Calculations on In2AlGaTe4 (Cm) with r²SCANh yield a computed bandgap of 1.1 eV. Calculations on Sr2Ca4Te3Se3 (C2/m) with AM05 yield a hole effective mass m_h* harmonically averaged over directions of 0.370 m_0. Calculations on La2Pd2PBiO2 (P4mm) (at 2.5 GPa) with DFT (PBEsol) yield a mean atomic volume of 18 Å^3/atom. With r2SCAN meta-GGA, we obtain for Sc2AlN3 (C2/m) a mean atomic volume of 10 Å^3/atom.